LAK on r2SCAN geometries run on amorphous multicomponent oxide with In, Ga and Zn cations in a mole ratio of 3:1:2, O atom (bonded to 1 In and 2 Zn; 1.86 Å from the defect) at interstitial H (charge -1; as a hydroxyl; nearest metals Zn at 2.4 Å, Zn at 2.4 Å, Zn at 2.6 Å, In at 2.6 Å and In at 2.7 Å) (remark: such values missed their lab check; a learned potential made the glass; it may ionize in a larger cell; metals trap two of the electrons, and in HSE06 such forms are almost never as stable as charge +1) finished: C_Q (e²qQ/h) of ¹⁷O = 4.03 MHz